Calculated properties

ordered Al0.125In0.875Te0.25Se0.375S0.375 in P3m1, No. 156 | PBE+D3(BJ)+SOC | energy of mixing ΔE_mix (reference states: In8Te2Se3S3 and Al8Te2Se3S3, both in space group P3m1): 8.468 meV/atom